Simulation summary

With DFT-PBE, we obtain for rhombohedral hafnium titanium nitride (HfTi<sub>4</sub>N<sub>5</sub>) in R-3m ([11-20] axis strained uniaxially by +0.75%) an electronic density of states near the Fermi level (within about 0.2 eV) of 0.417 states/eV per atom, a total energy per atom referenced to zero strain of 0.698 meV atom⁻¹ and a uniaxial stress σ (positive in tension) of 3.049 GPa.

With PW91, we obtain for trigonal intermetallic Cu<sub>2</sub>Al<sub>3</sub> in P-3m1 an electronic density of states near the Fermi level (within about 0.2 eV) of 0.272 states/eV per atom.

Calculations on cubic intermetallic ErHgSn in F-43m with WC yield an electronic density of states near the Fermi level (within about 0.2 eV) of 6.114 states/eV per atom, a Fermi-surface average of v<sub>F</sub> of 0.299 10⁵ m/s, a near-E<sub>F</sub> spin polarization of -96.53 % and a largest atomic spin magnetic moment of 2.300 Bohr magnetons.

Calculations on WHfTe4 in P3m1 with DFT-r2SCAN yield an electronic density of states near the Fermi level (within about 0.2 eV) of 0.304 states/eV per atom.

With DFT-PBE, we obtain for tetragonal strontium cerium tungsten sulfide (Sr<sub>2</sub>CeWS<sub>6</sub>) in P4/mmm (external pressure of 2 GPa) (remark: doubtful) an electronic density of states near the Fermi level (within about 0.2 eV) of 0.448 states/eV per atom and a largest atomic spin magnetic moment of 0.166 Bohr magnetons.

With SCAN, we obtain for θ-TaN in P-6m2 (-4.5% biaxial strain in the (0001) plane) an electronic density of states near the Fermi level (within about 0.2 eV) of 0.026 states/eV per atom, a total energy per atom referenced to zero strain of 125.4 meV atom⁻¹ and an average of the two in-plane principal stresses (tension taken as positive) of -44.95 GPa.

Calculations on tetragonal HfNbCN in P4/mmm with DFT-PBE yield an electronic density of states near the Fermi level (within about 0.2 eV) of 0.368 states/eV per atom, a Fermi-surface average of v<sub>F</sub> of 7.689 10⁵ m/s, an isotropically averaged Drude plasma energy of 7.272 eV, an intraband plasma frequency ω<sub>p</sub> (E ∥ ab) of 7.323 eV, a Drude plasma energy ħω_p along the c axis of 7.167 eV and a direction-averaged ρλ of 7.560 10⁻¹⁶ Ω m².

With revPBE, we obtain for hexagonal intermetallic Re<sub>3</sub>V<sub>3</sub>Pt<sub>2</sub> in P-6m2 (lattice fixed to that of Re<sub>3</sub>Mn<sub>3</sub>Pt<sub>2</sub>) an electronic density of states near the Fermi level (within about 0.2 eV) of 1.093 states/eV per atom.

Calculations on rhombohedral CrNbCSi in R3m with DFT-PBE yield an electronic density of states near the Fermi level (within about 0.2 eV) of 0.675 states/eV per atom, a Fermi-surface average of v<sub>F</sub> of 3.001 10⁵ m/s, a near-E<sub>F</sub> spin polarization of 4.51 % and a largest atomic spin magnetic moment of 1.802 Bohr magnetons.

With RPBE, we obtain for Pd6Ge2Si in P-6 (-3.6% biaxial strain in the (0001) plane) an electronic density of states near the Fermi level (within about 0.2 eV) of 0.233 states/eV per atom.

With DFT-PBE, we obtain for a freestanding sheet of HfSnSe<sub>2</sub>Te<sub>2</sub> (uniaxial strain ε<sub>yy</sub> = +2%, y in-plane and ⊥ shortest lattice vector) an electronic density of states near the Fermi level (within about 0.2 eV) of 0.254 states/eV per atom, a total energy per atom referenced to zero strain of 2.487 meV atom⁻¹ and a uniaxial stress as force per unit width (positive for tension) of 0.794 N/m.

With DFT-r2SCAN, we obtain for tetragonal tungsten chromium aluminum nitride (W<sub>2</sub>CrAlN<sub>2</sub>) in P4mm (-1% (001) biaxial strain) an electronic density of states near the Fermi level (within about 0.2 eV) of 0.568 states/eV per atom.